[r²SCAN] Sc6Fe2In [Immm]: total magnetic moment per atom = 0.1 μ_B/atom
[r²SCAN+U] Fe₄Ti₂O₉ [Cc]: total magnetic moment per atom = 0.0 μ_B/atom
[r²SCAN] Hf₂MnCo₅B₂ [P4/mbm] (remark: the magnetic order is undecided): total magnetic moment per atom = 0.5 μ_B/atom
[r²SCAN] Ni₄Al₃Si [Im-3m]: total magnetic moment per atom = 0.0 μ_B/atom
[r²SCAN] LaAg₂Ga₃ [P6/mmm]: total magnetic moment per atom = 0.0 μ_B/atom
[r²SCAN] HfBe₂ [P6/mmm]: total magnetic moment per atom = 0.0 μ_B/atom
[GGA-PBEsol] Ta₁₁WSi₂₄ [C2]: total magnetic moment per atom = 0.0 μ_B/atom
[r²SCAN] AgHf₁₂Sn₃O₃₂ [P1] (remark: the magnetic order is undecided): total magnetic moment per atom = 0.0 μ_B/atom